Simulation summary

MgZn2WN4 (space group I-42m, tetragonal), (1 0 0)-oriented surface, d_slab = 4.7 Å; HSE; average nearest-neighbor distance: 1.876 Å; slab thickness d between the centres of the outermost atoms: 4.378 Å; shortest nearest-neighbor distance: 1.788 Å
Pt2GeSi2 (space group P-1, triclinic), point defect Va_Si⁰ (4-fold site), 30-atom supercell; r²SCAN; N(E) within ~0.4 eV of E_F: 0.311 states/eV per atom
TaNiB (space group Cmcm), (001) surface, 6.1 Å film; SG4; work function Φ: 4.3 eV
WPt5 (space group R32, rhombohedral), point defect Va_Pt⁰ (next to 9 Pt and 3 W), 24-atom supercell; HSE; N(E) within ~0.4 eV of E_F: 0.613 states/eV per atom
Pd6Au5In (space group Immm, orthorhombic), (0 0 1)-oriented surface, d_slab = 18.7 Å; GGA-PBEsol (remark: doubtful); N(E) within ~0.2 eV of E_F: 0.536 states/eV per atom
Mn4CrO8 (space group C2/m), neutral Cr-on-Mn antisite (site 1 of 3), 26-atom cell; r²SCAN (remark: not the ground state); mean outward displacement of first-shell atoms from the defect site: -0.036 Å; maximum host-atom displacement: 0.137 Å
CoCu3Ni (space group Cm, monoclinic); EAM (force field); compression modulus: 129 GPa
PbSn4SeTe4 (space group I4/mmm, tetragonal), (1 0 0)-oriented surface, d_slab = 4.4 Å; r²SCAN; surface formation energy: 0.2 J/m2
YTiCu2Pd4 (space group Pmm2); r²SCAN; N(E) within ~0.4 eV of E_F: 0.529 states/eV per atom; alloy formation enthalpy from the Pmm2 parent compounds YTiPd6 and YTiCu6: -39.24 meV atom⁻¹
LaPd2GaGe (space group P4/nmm), (100) surface, 4.3 Å film; HSE (remark: doubtful: it includes the strain energy of another functional's geometry); surface formation energy: 1.2 J/m2
CaLa2CBi (space group P4/mmm, tetragonal); r²SCAN; formation energy per atom: -0.7 eV/atom
Ir2CoGe4 (space group C2/m, monoclinic), (1 1 0)-oriented surface, d_slab = 9.8 Å; HSE; N(E) within ~0.2 eV of E_F: 0.405 states/eV per atom
L12 NbRu3 (space group Pm-3m, cubic), point defect Zn_Nb, 1 out of 8; LDA; N(E) within ~0.4 eV of E_F: 1.136 states/eV per atom
ScPt2Ag (space group I4/mmm, tetragonal), point defect Cd_Ag, 1 out of 8; HSE; substitution energy E_sub: -0.5 eV
TaWSSe3 (space group P-3m1), neutral S vacancy, 36-atom cell; MS-PBEl; N(E) within ~0.4 eV of E_F: 0.365 states/eV per atom
Ba4SrB3N6 (space group Im-3m), neutral O interstitial, 28-atom cell, from the pure elements; LDA (remark: doubtful: it includes the strain energy of another functional's geometry); formation enthalpy: -5.8 eV
Mg3NbCo8 (space group P3m1, trigonal), point defect Cd_Mg (next to 12 Co, 3 Mg and 1 Nb), 1 out of 9; r²SCAN; lattice parameter along the a axis: 4.811 Å; c: 7.838 Å; average nearest-neighbor distance at the 16-coordinate dopant site: 2.859 Å; ΔV_atom/V_atom: 0.318 %
Sc3As2S (space group Immm, orthorhombic); r2SCAN+rVV10; N(E) within ~0.2 eV of E_F: 0.287 states/eV per atom
MoPd3 (space group I4/mmm, tetragonal); GGA-PBEsol; N(E) within ~0.4 eV of E_F: 0.774 states/eV per atom
Ba3NiGe2O8 (space group P-3m1, trigonal), point defect F_O (5-fold site), 1 out of 16; vdW-DF-cx; calculated largest spacing between adjacent energy levels near the Fermi level: 0.520 eV; calculated energy gap between occupied and unoccupied states: 0.000 eV
Cr4SnSe8 (space group F-43m, cubic), point defect Sn_Cr⁰, 26-atom supercell; GGA-PBEsol; N(E) within ~0.4 eV of E_F: 0.290 states/eV per atom; near-E_F spin polarization: 38.22 %; total magnetization of the cell: 19.77 μ_B; largest single-site spin moment (m_max): 2.816 μ_B
MgLa2Pd2 (space group P4/mbm, tetragonal), point defect O_i⁰, 30-atom supercell, referenced to the pure elements; HSE (remark: doubtful: it includes the strain energy of another functional's geometry); formation enthalpy: -4.7 eV
Nb3Mo3Si2 (space group R32, rhombohedral); r²SCAN; N(E) within ~0.4 eV of E_F: 0.414 states/eV per atom
ordered CdSe0.75Te0.25 (space group P-4m2, tetragonal), point defect Va_Te⁰, 32-atom supercell, referenced to the pure elements; PET-OMAD-S (machine-learned potential); formation enthalpy: 2.4 eV
Hf2Zr2CoRuSi4 (space group Cm, monoclinic); LDA (remark: doubtful: it includes the strain energy of another functional's geometry); alloy formation enthalpy from the C2/m parent compounds HfZrCoSi2 and HfZrRuSi2: 10.04 meV atom⁻¹
Mo2CrRuN4 (space group P-3m1, trigonal), (10-10)-oriented surface, d_slab = 4.9 Å; HSE; N(E) within ~0.2 eV of E_F: 0.308 states/eV per atom
Hf4AlP (space group I422, tetragonal), (1 0 0)-oriented surface, d_slab = 9.8 Å; GGA-PBEsol; surface formation energy: 2.5 J/m2
Ni5Si3 (space group P63/mcm, hexagonal), point defect Al_Ni (8-fold site), 1 out of 20; MACE-MPA-0 (machine-learned potential); substitution energy E_sub: 1.4 eV
In6GaNAs6 (space group Cm), neutral As vacancy (site 3 of 6), 42-atom cell; HSE; calculated energy gap between occupied and unoccupied states: 0.000 eV
Ti2Ir2Co2GaAl (space group P-4m2, tetragonal); OFR2; N(E) within ~0.4 eV of E_F: 0.342 states/eV per atom; near-E_F spin polarization: 87.70 %; largest single-site spin moment (m_max): 1.047 μ_B
InAl5P6 (space group C222, orthorhombic), point defect Va_P⁰ (next to 4 Al), 24-atom supercell; WC (remark: doubtful: the moment doesn't fit the electron count, so bands are partly filled on this k-mesh); total magnetization of the cell: 0.798 μ_B; largest single-site spin moment (m_max): 0.053 μ_B
Ca2BiS (space group R-3m, rhombohedral); GGA-PBEsol; wavenumber of the lowest-lying optical phonon at the Brillouin zone centre (negative if imaginary): 87.47 1/cm